Q: What does r2SCAN+rVV10 give for copper aluminum disulfide (#26)?
A: The bulk modulus is 91 GPa.
When CuAlS2 (chalcopyrite, I-42d) is measured, the bulk modulus is 94 GPa.

Q: What does r2SCAN+rVV10 give for a (150) slab of LaCu<sub>3</sub> (#71)?
A: The work function is 3.31 eV.

Task: estimate the r²SCAN result for Ti7Ir6Pt3N3 (Pm-3m).
Answer: bulk modulus 271 GPa

Task: estimate the r²SCAN result for Pd4Ag3Hg (R-3m).
Answer: density 12.08 g/cm³, energy above competing phases 36 meV/atom, cohesive energy 3.28 eV/atom and states at Fermi level 0.48 per eV per atom

Task: estimate the HSE06+D3 result for ZnI2 (Ibam).
Answer: computed least direct gap 4.12 eV, density 4.93 g/cm³ and energy above competing phases 30 meV/atom
Experimentally, ZnI2 (I41/acd) has a band gap of 4.75 eV. Experimentally, ZnI2 (hexagonal) has a density of 4.7364 g/cm³ (298 K).

Task: estimate the r2SCAN+rVV10 result for Mo7Tc2Pb (Cmcm).
Answer: density 10.78 g/cm³, energy above competing phases 55 meV/atom, cohesive energy 5.79 eV/atom and states at Fermi level 0.58 per eV per atom

Task: estimate the r²SCAN result for Be<sub>2</sub>Si<sub>2</sub>As<sub>3</sub>P (#5).
Answer: density 3.73 g/cm³, energy above competing phases 4 meV/atom and cohesive energy 3.94 eV/atom

Task: estimate the derived from HSE06, and from the study of doping limits (r2SCAN+rVV10, against HSE06's band edges) result for ZnTiN2 (Pm).
Answer: span between the two doping limits 0.29 eV

Task: estimate the r²SCAN result for a (0001) slab of Zr<sub>5</sub>Cd<sub>2</sub>PbB<sub>8</sub> (#156) (remark: perhaps lowered by a distortion).
Answer: surface energy 0.70 J/m²

Q: What does r²SCAN give for the neutral point defect V<sub>Zn</sub> in Zn<sub>2</sub>SiS<sub>4</sub> (#20)?
A: The change of the net moment by a vacancy is 0.00 μB.

Q: What does r²SCAN give for the (111) surface of Ti2FeCo3Ga2 (Pn-3m)?
A: The surface energy is 2.54 J/m².

Task: estimate the r2SCAN+rVV10 result for Al<sub>2</sub>Nb<sub>3</sub>SeI<sub>13</sub> (#1).
Answer: volume 37.2 Å³ per atom

Task: estimate the r²SCAN result for LiCaP (#62).
Answer: electronic permittivity by r2SCAN 7.28

Q: What does r2SCAN+rVV10 give for KNaCdTe2 (Pnma)?
A: The bulk modulus is 22 GPa.

Task: estimate the r²SCAN result for a (001) slab of Ti<sub>2</sub>BN (#141).
Answer: surface energy 1.96 J/m²

Task: estimate the HSE06 result for Ga<sub>7</sub>As<sub>3</sub>O<sub>18</sub> (#10).
Answer: computed least direct gap 2.16 eV and computed band gap with spin-orbit coupling 2.16 eV

Task: estimate the r²SCAN result for Ni<sub>3</sub>Ge<sub>5</sub>Si (#156).
Answer: shear modulus 40 GPa and Young's modulus 108 GPa

Q: What does r2SCAN+rVV10 give for LiGdHg7Cd7Te8Se8 (Pm) (remark: the magnetic order is undecided)?
A: The largest atomic moment is 6.99 μB, the magnetisation is 0.08 T and the lead of parallel spins over the best other order is 0.0 meV per magnetic atom.

Task: estimate the RPA, on RPBE's structures result for a (001) slab of Nd<sub>2</sub>IrAg (#11) (sites: 1).
Answer: adsorption energy of H in the RPA -0.30 eV

Q: What does r²SCAN give for Ti<sub>5</sub>Hg<sub>3</sub>B<sub>4</sub>CN (#156)?
A: The magnetic moment is 0.00 μB per atom.

Task: estimate the HSE06 result for LuYO<sub>3</sub> (#194).
Answer: computed least direct gap 4.81 eV

Q: What does HSE06 give for Li2Te·2H2O (Cmmm)?
A: The computed least direct gap is 3.57 eV.

Q: What does r2SCAN+rVV10 give for Sc<sub>2</sub>Ge<sub>3</sub>Br<sub>12</sub> (#6)?
A: The computed band gap is 2.39 eV.

Q: What does HSE06 give for lithium iodate (#62)?
A: The formation energy is -0.85 eV per atom.
Experiment gives LiIO3 (P63) a formation enthalpy of -122.35 kcal/mol (298 K).

Task: estimate the r²SCAN result for the (001) surface of La2AcBC2N (Cmcm).
Answer: surface energy 0.88 J/m²

Task: estimate the HSE06 result for Zn<sub>3</sub>In<sub>2</sub>GaAs<sub>3</sub>Te<sub>3</sub> (#25).
Answer: computed least direct gap 1.24 eV

Task: estimate the r²SCAN result for K<sub>7</sub>LaIrTa<sub>7</sub>O<sub>24</sub> (#1).
Answer: bulk modulus 201 GPa

Task: estimate the r²SCAN result for a (001) slab of silver selenate (#70).
Answer: surface energy 0.36 J/m²

Q: What does GGA-PBEsol give for fluorite-type cobalt disilicide (#225)?
A: The magnetic moment is 0.00 μB per atom.

Task: estimate the r2SCANh result for B15Cu16S32Tc (P-4).
Answer: volume 14.3 Å³ per atom

Task: estimate the HSE06 result for Mg2Sc2Hf2O9 (P-3c1).
Answer: magnetic moment 0.00 μB per atom

Task: estimate the r²SCAN result for Pt<sub>50</sub>SnBi (#148).
Answer: magnetic moment 0.00 μB per atom